Simulation summary

At the r2SCAN meta-GGA level, a Zn atom (bonded to 3 O and 1 H; to 4 O without the defect; 1.72 Å from the defect) at an O vacancy holding one H (charge +1; as H on metal; the missing O was bonded to 2 In and 2 Zn; nearest metals Zn at 1.8 Å, Zn at 1.9 Å, In at 2.2 Å, In at 2.6 Å and Ga at 3.4 Å) in amorphous In-Ga-Zn oxide (In:Ga:Zn = 2:1:2) (remark: not checked against measurements; a learned potential made the glass; without the cell's charged background, about 0.2 eV higher per unit of positive charge; with the core hole its sign may differ) shows an initial-state Zn 1s binding-energy shift (relative to its element's mean in the defect-free film) of 1.15 eV and an initial-state Zn 1s binding-energy shift (relative to the same atom without the defect) of 0.64 eV.
According to BEEF-vdW on rev-vdW-DF2 geometries, an ordered monolayer of the phosphonic acid C12H27O3P (R-PO(OH)2 → RPO3H* + ½ H2, R = dodecyl) on bare W(110) surface (2-molecule cell, 4.04 molecules/nm²) (remark: this kind of calculation missed its lab check; such changes were mostly too negative) has a change in work function on coating of -2.76 eV.
According to r2SCAN meta-GGA, a Ga atom (neighbours O at 1.80, 1.83 and 1.89 Å; H at 1.57 Å; nearest metal Zn at 2.72 Å; 1.57 Å from the defect) at an O vacancy holding two H (charge 0; as two H on metals; the missing O was bonded to 2 In and 1 Ga; nearest metals Ga at 1.9 Å, In at 2.3 Å, In at 2.3 Å, In at 3.5 Å and Zn at 4.0 Å) in reduced-density amorphous InGaZnO$_4$ (ρ = 4.75 g cm⁻³) (remark: not checked against measurements; a learned potential made the glass; with the core hole its sign may differ) has an initial-state Ga 1s binding-energy shift (relative to its element's mean in the defect-free film) of 0.00 eV and an initial-state Ga 1s binding-energy shift (relative to the same atom without the defect) of 0.16 eV.
According to RPBE on rescaled r2SCAN geometries, a free-standing 1.2 nm diameter [110] nanowire of RuAl (Pm-3m) (36 atoms per repeat, as Al18Ru18) (remark: functionals differ widely on its moments) has a density of states at the Fermi level of 0.970 states/(eV atom).
According to PBEsol ΔSCF on r2SCAN+rVV10 geometries, a surface Ga atom (bonded to 3 N; 0.5 Å below the surface's top heavy atom; one of 3 alike) of GaN(0001), with H on three in four of the top Ga atoms (remark: its lab check passed, but had no case like this; the slab has an unscreened polarization field; its calibration, in a metal, may not carry over) has a core-level Ga 2p3/2 binding energy (from the vacuum level, calibrated to one measured line) of 1123.24 eV.
At the PBE0-D3(BJ)//ωB97X-D3(BJ) level, the gas-phase dissociation SnMe3(NHMe) → SnMe3 + NHMe (remark: not checked against measurements) shows a bond dissociation energy at 0 K of 2.82 eV.
According to rev-vdW-DF2, SiHI$_3$ adsorbed on the silicon-terminated (021) face of the C49 polymorph of TiSi$_2$ (a axis shortest, b axis longest) has a shortest bond from adsorbate I to surface Si of 2.95 Å, a shortest bond from adsorbate I to surface Ti of 2.97 Å, a longest I-Si bond length within the adsorbate of 2.63 Å and a Si-H bond length within the adsorbate of 1.50 Å.
According to PBE0-D3(BJ)//ωB97X-D3(BJ), the gas-phase dissociative ionization e⁻ + RuCpEt(CO)2 → RuEt(CO)2⁺ + Cp + 2 e⁻ (remark: not checked against measurements) has a thermochemical threshold energy at 0 K of 10.70 eV.
According to r2SCAN meta-GGA, an O atom (bonded to 1 In and 3 Zn; 3.84 Å from the defect) at interstitial H (charge -1; as H on metal; nearest metals Zn at 1.7 Å, In at 1.8 Å, Zn at 2.6 Å, Ga at 3.2 Å and Zn at 3.2 Å) in amorphous In-Ga-Zn oxide (In:Ga:Zn = 1:1:4) (remark: such values missed their lab check; a learned potential made the glass; usually not the lowest form at this charge) has a quadrupole coupling C_Q of ¹⁷O of 2.33 MHz and a field-gradient asymmetry η of 0.61.
At the HSE06 on r2SCAN geometries level, an O atom (bonded to 1 In and 3 Zn; 3.02 Å from the defect) at an O vacancy holding one H (charge -1; as H on metal; the missing O was bonded to 4 In; nearest metals In at 1.7 Å, In at 2.2 Å, In at 2.3 Å, In at 2.6 Å and In at 3.7 Å) in amorphous In-Ga-Zn oxide (In:Ga:Zn = 5:1:6) (remark: such values missed their lab check; a learned potential made the glass; it may ionize in a larger cell; metals trap two of the electrons, and in HSE06 such forms are almost never as stable as charge +1; the sign means little, as η is near 1) shows a quadrupole coupling C_Q of ¹⁷O of 1.44 MHz.
At the RPBE//rev-vdW-DF2 level, the MoOCl$_3$ adsorbate on Mo(321) (remark: the same calculation in rev-vdW-DF2 missed its lab check; some starts fell apart, so it may be short-lived) shows an adsorption energy (negative if bound) of -4.37 eV and a formation energy (against Mo(s), HCl(g), H2O(g) and H2(g)) of -5.01 eV.
At the r2SCAN + T-matrix and Boltzmann transport level, vanadium at a substitutional site in diamond cubic Si (q = -1, 2 unpaired spins, without phonon-carrier scattering) (remark: this method missed its lab check on dopants that give free carriers; leaves out scattering by the defect's spin or reorientation) shows a lattice thermal conductivity at 300 K (1e17 defects/cm³) of 164 W/(m K), a lattice thermal conductivity at 300 K (1e18 defects/cm³) of 161 W/(m K), a lattice thermal conductivity at 300 K (1e19 defects/cm³) of 139 W/(m K), a lattice thermal conductivity at 300 K (1e20 defects/cm³) of 85.2 W/(m K) and a lattice thermal conductivity at 300 K (1e21 defects/cm³) of 33.6 W/(m K).
At the rev-vdW-DF2 level, the dissociation of adsorbed Ta(CH$_3$O)$_3$ to adsorbed Ta(CH$_3$O)$_2$ and CH$_3$O on N-terminated ε-TaN(10$\bar{1}$1) (remark: this method missed its lab check) shows an activation barrier from the adsorbed reactant of 0.55 eV.
At the rev-vdW-DF2//r2SCAN+rVV10 level, Ta(NMe2)5 adsorbed on α-cristobalite SiO2(101) with 4.9 Si-CH3 per nm² (0.61 intact molecules per nm²) (remark: not checked against measurements) shows an adsorption energy (negative if bound) of -0.54 eV.
According to r2SCAN meta-GGA, the Mo atom at the [1$\bar{1}$00]-axis symmetric tilt grain boundary on the (11$\bar{2}$4) plane of hcp Ru (1 solute atom per 0.65 nm²) (remark: only its sign was checked against measurements; the host has moments that may be an artifact) has a Rice-Wang change in the work of separation per solute atom (negative if embrittling) (solute at its most stable site on either fracture surface) of -0.07 eV and a change in the work of separation per area (solute at its most stable site on either fracture surface) of -0.02 J/m².
According to DD-r2SCAN + one-dimensional multiphonon theory with HSE06 coupling, $\mathrm{Mo_{Zr}}$ in monoclinic ZrO$_2$ (P2$_1$/c, No. 14) (total spin moment of 1 μB in the +1 charge state and 2 μB in the 0 charge state) (remark: the host also self-traps holes; from an extrapolated curve; such values missed their lab check badly, and real capture can be far faster) has a direct multiphonon capture cross-section at 300 K (hole capture at charge 0) of 3.1e-23 cm².
At the r2SCAN meta-GGA level, Sr$_2$PbGe$_2$ (Cmmm, No. 65) (r2SCAN cell and atomic positions, with b > c > a) shows a mean Fermi velocity of 8.10 ×10⁵ m/s.
According to rev-vdW-DF2//r2SCAN+rVV10, the reaction O-H* + Ru(EtCp)(NC4H4) → O-Ru(NC4H4)* + EtCpH (Ru(EtCp)(NC4H4) = (ethylcyclopentadienyl)(pyrrolyl)ruthenium) on amorphous Al2O3 with 7.2 OH per nm² (1.11 nm² cell) (remark: not checked against measurements; one patch of a glass that a learned potential made; the slab has a lower form) has a reaction energy (from the separated reactants to the adsorbed products) of 0.23 eV, a reaction energy (from the separated reactants to the separated products) of 1.88 eV, a reaction energy (from the separated reactants to the separated products, with the surface annealed) of 1.49 eV and a desorption energy of the gaseous product of 1.64 eV.
At the r2SCAN meta-GGA level, Al-Ti divacancy in Al2Ti (Cmmm) (with the a axis shorter than b) (remark: this method missed its lab check on diffusion in compounds; uses lower magnetic states in which it wasn't relaxed) shows an effective formation energy (stoichiometric crystal at 300 °C) of 3.08 eV.
According to r2SCAN (VASP), indium on an aluminum site at a coherent twin boundary (CTB) on (111) in Al (Fm$\bar{3}$m, No. 225) (remark: not checked against measurements) has a segregation energy (on the site nearest the fault plane, negative if bound) of -0.049 eV.
At the ωB97M-V//r2SCAN+rVV10 level, the reaction GeH4(g) + Cl* → H* + GeH3Cl(g) (exchange with a surface group; the two bonds swap partners) at a surface Si atom on Cl-covered Si$_{0.75}$Ge$_{0.25}$(001)-(2×1) under −1.0% epitaxial strain, commensurate with Si (2.36 nm² surface cell) (remark: not checked against measurements; one random arrangement of the alloy) shows an adsorption energy before reaction (negative if bound) of -0.14 eV, a reaction energy (from the separated reactants to the separated products) of 0.24 eV, a reaction energy (from the separated reactants to the adsorbed products, before desorption) of 0.03 eV and a desorption energy of the gaseous product of 0.20 eV.
According to HSE06 hybrid DFT, D022 NbPd$_3$ (at the r2SCAN equilibrium geometry) has a mean Fermi velocity of 6.88 ×10⁵ m/s.
According to r2SCAN-D4/SMD//B3LYP-D4, the aqueous cleavage of the Si-Si bond of SiF-Si at a corner of a ten-atom cage cut from silicon and capped with H, as on a (111) face (a cluster model of silicon) by F⁻ (3 additional explicit H₂O, etchant at 1 mol L⁻¹, alternative pathway (associative) rather than the lowest found) (remark: this method missed its lab check) has a Gibbs energy barrier at 25 °C (largest rise from the reactants or any minimum reached first) of 81.7 kJ/mol.
According to ωB97M(2)//PBE0-D3(BJ), the gas-phase reaction Fe(dmap)2 + H2O → Fe(OH)(dmap) + Hdmap (dmap: 1-dimethylamino-2-propoxo) (remark: not checked against measurements; a ground state's spin is unsure) has a reaction enthalpy at 298 K of 62.2 kJ/mol.
At the transition-state theory on rev-vdW-DF2//r2SCAN+rVV10 (no better than guessing on published processes) level, the initial uptake of AlCl3 after the inhibitor (dimethylamino)trimethylsilane (100 Pa; a layer with a one-molecule gap in each cell wherever it stays) on clean Cu(111) vs. amorphous SiO$_2$ with 4.1 OH/nm² (precursor pressure at the surface 10 Pa) (remark: this method missed its lab check on sticking probabilities; first steps on ideal surfaces, not a film's selectivity; one patch of a glass that a learned potential made; the limits are for a further step that takes 1 s or no time; the reference surface relaxed to a lower form; the slab has a lower form; this approach missed its lab check on selectivity; uptake on Cu(111) may be too high; uptake on SiO2 may be too high) shows a lower limit of log10 of the uptake rate on Cu(111) over that on SiO2 (150 °C) of -3.7, a lower limit of log10 of the uptake rate on Cu(111) over that on SiO2 (250 °C) of -6.0, a upper limit of log10 of the uptake rate on Cu(111) over that on SiO2 (150 °C) of 0.0 and a upper limit of log10 of the uptake rate on Cu(111) over that on SiO2 (250 °C) of 0.0.
According to DFT-LDA, Y-doped layered hexagonal AlN (16.7% of cation sites, layers held flat) (epitaxial constraint: wurtzite-phase (0001), biaxial strain +1%, single quasirandom configuration, Al$_{40}$Y$_8$N$_{48}$) (remark: not checked against measurements) has a lattice constant a of 3.238 Å and a lattice constant c of 4.519 Å.
According to transition-state theory on r2SCAN+rVV10, the reaction Ru(dmbd)(CO)3 → Ru(CO)3* + dmbd* (Ru(dmbd)(CO)3 = tricarbonyl(2,3-dimethylbutadiene)ruthenium) at a full inhibitor layer of acetylacetone (enol) (bound by Hacac → C5H7O2* + ½ H2; 3.4 per nm²) on clean TiN(100) (cell footprint 1.78 nm², gas pressure set to 10 Pa) (remark: not checked against measurements; from a constrained structure, not a true saddle; its electronic state is in doubt; the final products' energy is unknown; with estimated vibrations) has a log10 of the net rate per site in s⁻¹, ignoring competing reactions (150 °C) of -72.0, a log10 of the net rate per site in s⁻¹, ignoring competing reactions (250 °C) of -58.9 and a log10 of the net rate per site in s⁻¹, ignoring competing reactions (350 °C) of -50.0.
According to r2SCAN+rVV10, a single adsorbed Cu atom on Cu(100) surface-alloyed with In to 25% of the top layer (remark: the adatom is metastable, as it's lower once it enters or rearranges the surface; the added element's arrangement is assumed) has a distance to the nearest Cu atom (at its lowest site) of 2.35 Å, a height above the clean surface's outermost atom (at its lowest site) of 1.13 Å, a Bader charge (at its lowest site) of -0.04 e and a magnitude of its Hirshfeld spin moment (at its lowest site) of 0.00 μB.
At the ωB97M(2)//PBE0-D3(BJ) level, the gas-phase reaction Si(OEt)4 + H2O → Si(OH)(OEt)3 + EtOH (remark: not checked against measurements) shows a reaction enthalpy at 298 K of 6.1 kJ/mol.
At the r2SCAN meta-GGA level, a vacancy of O next to a vacancy of O in Si2N2O (Cmc21) (charge +2) (remark: such values missed their lab check; the frozen core may make Si's shifts 10 to 20% too large) shows an initial-state Si 2p binding-energy shift from the perfect crystal (mean over 2 atoms 2.5 Å from the defect's centre) of 1.08 eV and an initial-state Si 2p binding-energy shift from the perfect crystal (mean over 2 atoms 3.3 Å from the defect's centre) of 1.85 eV.
At the ωB97M-V/SMD//B3LYP-D4 level, Si–Si bond scission by NH$_2$O⁻ in water for the silicon model cluster Si(SiH$_3$)(OH)$_2$–SiH$_3$ (with 3 extra explicit water molecules and 1 M etchant, via an associative route) (remark: this method missed its lab check) shows a gas-phase electronic part of the Gibbs energy barrier at 25 °C of 40.3 kJ/mol, a continuum solvation part of the Gibbs energy barrier at 25 °C of -10.7 kJ/mol, a zero-point part of the Gibbs energy barrier at 25 °C of -2.8 kJ/mol, a thermal enthalpy part of the Gibbs energy barrier at 25 °C of -2.7 kJ/mol and an entropic (-TΔS) part of the Gibbs energy barrier at 25 °C of 8.1 kJ/mol.
According to HISS, H interstitial near the amorphous HfO$_2$/amorphous InGaZnO$_4$ interface (1.7 Å deep in the amorphous HfO$_2$ measured from interface #1, number of O bonds 1 for charge +1 e and 1 for charge -1 e) (remark: one site in one model; shallow levels aren't counted) has a stable charge across the gap of amorphous InGaZnO4 of 1 e.